{"compound": "atomic O adsorbed on amorphous Si3N4 with 4.3 F and 4.3 NH per nm²", "system": "coverage 0.86 per nm²", "method": "RPBE-D3//r2SCAN+rVV10", "remark": "not checked against measurements; one small patch, and a learned potential made the glass; the surface is metastable, as it has a lower form; a bond of the surface opens", "electronic adsorption energy ΔE_ads, exothermic negative [eV]": -5.23, "adsorption energy E_ads, with ½ E(O₂) as the adsorbate reference [eV]": -2.33}
{"compound": "adsorption system of GaI₃ on hydroxylated Al₂O₃(0001) (α phase), 15.3 bridging OH nm^-2", "system": "coverage 0.73 per nm², intact", "method": "ωB97M-V//r2SCAN+rVV10", "remark": "not checked against measurements; counts from the monomer, though the vapour can be largely dimers", "electronic adsorption energy ΔE_ads, exothermic negative [eV]": -1.85}
{"compound": "CH₂CH₂CH₂CH₂CH₂ ring adsorbed on Mo(111)", "method": "rev-vdW-DF2", "remark": "this method missed its lab check", "adsorbate binding energy (negative = attractive) [eV]": -0.53, "formation energy with CH₄(g) and H₂(g) as reference states [eV]": 2.93}
{"compound": "tricarbonyl(1,3-cyclohexadiene)ruthenium adsorbed on bare monoclinic WO3(001)", "system": "coverage 0.92 per nm², intact", "method": "RPBE-D3//r2SCAN+rVV10", "remark": "not checked against measurements", "electronic adsorption energy ΔE_ads, exothermic negative [eV]": -0.68}
{"compound": "HF adsorbed on fluorinated rutile GeO₂(110) with 5.6 terminal and 5.6 bridging F per nm²", "system": "coverage 0.93 per nm², intact", "method": "HSE06-D3//r2SCAN+rVV10", "remark": "not checked against measurements; depends on the slab's thickness", "electronic adsorption energy ΔE_ads, exothermic negative [eV]": -0.27}
{"compound": "HfCl₄ on fluorinated m-HfO₂(001) (7.6 bridging F/nm²)", "system": "coverage 0.95 per nm², intact", "method": "ωB97M-V//r2SCAN+rVV10", "remark": "not checked against measurements; one of several forms of this termination; the surface is metastable, as it has a lower form", "electronic adsorption energy ΔE_ads, exothermic negative [eV]": -2.69}
{"compound": "NH₃(ads) on clean Ni(100)", "system": "coverage 1.04 per nm², intact", "method": "vdW-DF2", "remark": "the same calculation in r2SCAN+rVV10 missed its lab check", "electronic adsorption energy ΔE_ads, exothermic negative [eV]": -0.84}
{"compound": "H₂ over fluorinated β-Ga₂O₃(010) bearing F at 2.9 nm⁻² in terminal and 8.7 nm⁻² in bridging sites", "system": "coverage 0.73 per nm², intact", "method": "r2SCAN+rVV10", "remark": "not checked against measurements; the surface is metastable, as it has a lower form", "electronic adsorption energy ΔE_ads, exothermic negative [eV]": -0.27}
{"compound": "H₂O₂* on Ir(111)", "method": "rev-vdW-DF2", "remark": "this method missed its lab check", "adsorbate binding energy (negative = attractive) [eV]": -0.66, "formation energy with H₂O(g) and H₂(g) as reference states [eV]": 2.78}
{"compound": "Me2NH/Pd(111) (clean surface)", "system": "coverage 0.95 per nm², intact", "method": "r2SCAN+rVV10", "remark": "this method missed its lab check", "electronic adsorption energy ΔE_ads, exothermic negative [eV]": -1.46}
{"compound": "single N atom on GaN(0001) whose outermost Ga atoms carry NH₂ (75%) and NH₃ (25%)", "system": "coverage 0.95 per nm²", "method": "rev-vdW-DF2//r2SCAN+rVV10", "remark": "not checked against measurements; the slab has an unscreened polarization field; at best metastable, as a reacted form is lower in r2SCAN+rVV10", "electronic adsorption energy ΔE_ads, exothermic negative [eV]": -0.11, "adsorption energy E_ads, with ½ E(N₂) as the adsorbate reference [eV]": 5.05}
{"compound": "H₂O₂ adsorbed on bare α-quartz SiO₂(0001) with siloxane-bridge termination", "system": "coverage 0.70 per nm², intact", "method": "rev-vdW-DF2//r2SCAN+rVV10", "remark": "not checked against measurements", "electronic adsorption energy ΔE_ads, exothermic negative [eV]": -0.25}